* LiGaSiO4 (space group I212121): HSE06 calculated least direct gap 5.86 eV